Calculated properties

Pt2CoFe6 (I4/mmm) / DFT (r2SCAN) / heat of formation: -0.18 eV per atom
La3As4 (Cm) / r²SCAN+rVV10 / heat of formation: -1.43 eV per atom
polylithionite-1M (AlLi2KSi4O10F2) (C2) / r²SCAN+rVV10 / heat of formation: -3.12 eV per atom
Mg2SiO4 (Cmmm) / DFT (r2SCAN) / heat of formation: -2.93 eV per atom [experimental value: Mg2SiO4 (Pnma): formation enthalpy -2174 kJ/mol (298 K)]
Mn2HgTe2 (I4/mmm) / r²SCAN+rVV10 / heat of formation: -0.40 eV per atom
Zr2HfC (P-31m) / DFT (r2SCAN) / heat of formation: -0.54 eV per atom
InCu6 (R-3) / DFT (r2SCAN) / heat of formation: 0.02 eV per atom
Bi2B6O9 (P321) / r²SCAN+rVV10 / heat of formation: -2.21 eV per atom
B4CN4 (Cm) / r²SCAN+rVV10 / heat of formation: -1.21 eV per atom
InNbO3 (Pca21), no spin / DFT (r2SCAN) / heat of formation: -2.33 eV per atom
CrMo2B2 (P4/mbm) / DFT (r2SCAN) / heat of formation: -0.43 eV per atom
CuPt-ordered Ga2SbAs (R3m) / r²SCAN+rVV10 / heat of formation: -0.28 eV per atom
PbPdNd2 (Pnma) / DFT (r2SCAN) / heat of formation: -0.77 eV per atom
YPd3Se4 (Pm-3n) / r²SCAN+rVV10 / heat of formation: -0.89 eV per atom
RhFeSb (F-43m) / DFT (r2SCAN) / heat of formation: -0.23 eV per atom
tetragonal Na3SbS4 (P-421c) / r²SCANh / heat of formation: -0.96 eV per atom
CoFeTi2Si (Cm) / DFT (r2SCAN) / heat of formation: -0.51 eV per atom
FeMn2LiO4 (I-42m) / r²SCAN+U / heat of formation: -1.95 eV per atom
Cu5Si2 (P63cm) / DFT (r2SCAN) / heat of formation: -0.02 eV per atom
YNb2Al4 (I4/mmm) / DFT (r2SCAN) / heat of formation: -0.48 eV per atom
W3Mo4Co (Im-3m) / DFT (r2SCAN) / heat of formation: 0.09 eV per atom
W4ScB (Pmmn) / DFT (r2SCAN) / heat of formation: -0.16 eV per atom
Nb2Ni4O9 (Pbcn) / r²SCAN+U / heat of formation: -2.07 eV per atom
CaCdVO3Te (P21) / r²SCAN+rVV10 / heat of formation: -2.26 eV per atom
AcRbTe2 (Fm-3m) / r²SCAN+rVV10 / heat of formation: -1.56 eV per atom
SnBiBa3O4 (P4mm) / DFT (r2SCAN) / heat of formation: -2.22 eV per atom
TiZnN2 (P4/nmm) / DFT (r2SCAN) / heat of formation: -1.03 eV per atom
NiCa4O5 (Pmmn) / r²SCAN+U / heat of formation: -2.84 eV per atom
MoCo3Ni3 (Pmmn) / DFT (r2SCAN) / heat of formation: 0.14 eV per atom
Au3Ni2LaSb4 (R-3m) / r²SCAN+rVV10 / heat of formation: -0.32 eV per atom
TcMo2BaO9 (P-3m1) / r²SCAN+U / heat of formation: -2.10 eV per atom
MgCu4O3 (Pmm2) / DFT (r2SCAN) / heat of formation: -1.08 eV per atom